DFT results

Compound, Space group, Method, Result
Mg2FeTi3N6, C2/m, r2SCAN, formation energy -1.38 eV per atom
orthorhombic AcRhO3, "Pnma, No. 62", r2SCAN+rVV10, volume 13.0 Å³ per atom
MgCu2-type ScNi2, -, "r2SCAN, from the Fermi surface", mean plasma frequency 3.40 eV
tetragonal RbSr3N8, "P4/nmm, No. 129", r2SCAN+rVV10, density 3.92 g/cm³; energy above competing phases 42 meV/atom; cohesive energy 4.32 eV/atom; states at Fermi level 0.27 per eV per atom